[PBE] Li6CdCl8 (Fm-3m) (remark: doubtful: it includes the strain energy of another functional's geometry): E_f = -1.67 eV per atom
[PBE] TaMo3N4 (P2/m), uniaxially strained by +2.25% along [001]: electronic density of states near the Fermi level (within about 0.2 eV) = 0.512 states/eV per atom, strain energy = 10.58 meV/atom, longitudinal stress in uniaxial tension (+) or compression (−) = 14.30 GPa
[PET-OMAD-S+D3(BJ) (machine-learned potential)] Bi6Te5Se (P3m1), -1% biaxial strain in the (0001) plane: atomic volume = 30.7 Å³ per atom
[PBEsol] HfPtGe2 (Pmn21), +2% biaxial strain in the (001) plane: electronic density of states near the Fermi level (within about 0.2 eV) = 0.390 states/eV per atom